First-principles data

NiCoSi₂As₂ (space group R3m), (11-20) surface plane, 4.1 Å slab by DFT (PBE) → electronic DOS in a window of about ±0.2 eV centered on the Fermi energy 0.379 states/eV per atom
PdTiSi₂ (space group Pmn2₁) by DFT (PBEsol) → electronic DOS in a window of about ±0.2 eV centered on the Fermi energy 0.434 states/eV per atom
AlAg₂Mg (space group Fm-3m), (110) surface plane, 6.9 Å slab by rev-vdW-DF2 → electronic DOS in a window of about ±0.2 eV centered on the Fermi energy 0.352 states/eV per atom
TaHfSSe₃ (space group Cm) by PBE+D3(BJ) → electronic DOS in a window of about ±0.2 eV centered on the Fermi energy 0.337 states/eV per atom